CePdSi (space group P6₃/mmc) was studied in r²SCAN, where its elastic constant C44 equals 36.78 GPa, its Poisson's ratio (Hill average) equals 0.338, its longitudinal speed of sound in a polycrystal equals 4.619 km/s, its transverse speed of sound in a polycrystal equals 2.284 km/s and its elastic Debye temperature equals 278.8 K. Within PET-OMat-S (machine-learned potential), Rh4Pd5 (space group I4/mmm) is found to have an elastic constant C44 of 97.46 GPa, a Poisson's ratio (Hill average) of 0.332, a longitudinal speed of sound in a polycrystal of 4.973 km/s, a transverse speed of sound in a polycrystal of 2.494 km/s and an elastic Debye temperature of 340.0 K.